Computed values

According to PET-OMAD-S (machine-learned potential), Re substituting for Pt in L1₂-ordered AgPt3 (1 of 24 replaced) has a substitution energy E_sub of 0.59 eV.
At the SCAN+rVV10 level, P substituting for Se (site 3 of 4) in trigonal In8Te3Se4S in P3m1 (1 of 12 replaced) (remark: doubtful: it includes the strain energy of another functional's geometry) shows a substitution energy E_sub of 1.65 eV.
According to r2SCAN+D3(BJ)-ATM, Zn substituting for Hf in CdI2-type hafnium disulphide (1 of 9 replaced) has a substitution energy E_sub of 6.28 eV.
According to DFT-PBEsol, Si substituting for In (site 2 of 4) in monoclinic AlGaIn4Sb6 in C2 (1 of 12 replaced) has a substitution energy E_sub of 0.75 eV.
According to DFT-HSE06, Ga substituting for Al in orthorhombic AlZn2NO2 in Cmc2_1 (1 of 6 replaced) (remark: doubtful: it includes the strain energy of another functional's geometry) has a substitution energy E_sub of 2.35 eV.
According to DFT (LDA), Te substituting for S (next to 1 Sb) in a sheet of SbS2 (1 in 20) (remark: doubtful: it includes the strain energy of another functional's geometry) has a substitution energy E_sub of 1.34 eV.
According to DFT-r2SCAN, Bi substituting for Ge in tetragonal Al4Ga3Ba2Ge in P-4m2 (1 of 4 replaced) has a substitution energy E_sub of 0.65 eV.
At the r2SCAN+D3(BJ)-ATM level, Sb substituting for Si in tetragonal CaSiN2 (calcium silicon nitride) in I-42d (1 of 16 replaced) (remark: doubtful: it includes the strain energy of another functional's geometry) shows a substitution energy E_sub of 6.50 eV.
At the r2SCAN+rVV10 level, In substituting for Pd in PdSnF6 in P-31c (1 in 6) shows a substitution energy E_sub of -5.80 eV.
According to OFR2, Ti substituting for Si in trigonal TaSi2 (tantalum disilicide) in P3_112 (1 of 18 replaced) (remark: doubtful: it includes the strain energy of another functional's geometry) has a substitution energy E_sub of 0.79 eV.
According to DFT-r2SCAN, Au substituting for Sn (3-fold site) in monoclinic Sn3O4 (tritin tetroxide) in P2_1/c (1 of 12 replaced) (remark: doubtful: it includes the strain energy of another functional's geometry) has a substitution energy E_sub of 4.27 eV.
At the OFR2 level, Bi substituting for Pd (site 3 of 3) in vysotskite (palladium(II) sulfide) in P4_2/m (1 of 16 replaced) (remark: doubtful: it includes the strain energy of another functional's geometry) shows a substitution energy E_sub of 0.76 eV.